First-principles data

bulk PbF<sub>2</sub> crystal in Fm-3m, etch reaction PbF2(s) + TMEDA(g) → PbF2(TMEDA)(g) (TMEDA = tetramethylethylenediamine)
functional: r²SCAN+rVV10
energy of the overall reaction per atom removed: 1.10 eV

MgF<sub>2</sub> (110), reaction Mg* + 2 F* + Zn(C2H5)2(g) → Mg vacancy + MgF(C2H5)(g) + ZnF(C2H5)(g) at a top Mg atom (originally bonded to 5 F), surface unit cell of 1.58 nm²
functional: RPBE//r²SCAN+rVV10
remark: r2SCAN+rVV10 missed its lab check on which materials etch
energy of the overall reaction per atom removed: 5.17 eV

fluorinated bixbyite In<sub>2</sub>O<sub>3</sub>(111) with 3.4 F/nm², reaction In* + 3 F* + 2 THF(g) → In vacancy + InF3(THF)2(g) at a top In atom (originally bonded to 3 O and 3 F), surface unit cell of 1.78 nm²
functional: HSE06-D3(BJ)//r²SCAN+rVV10
remark: not checked against measurements
energy of the overall reaction per atom removed: 4.01 eV

bulk LaCl<sub>3</sub> crystal in P63/m, etch reaction LaCl3(s) + SMe2(g) → LaCl3(SMe2)(g)
functional: ωB97M-V//r²SCAN+rVV10
remark: only r2SCAN+rVV10 has a lab check's verdict
energy of the overall reaction per atom removed: 2.70 eV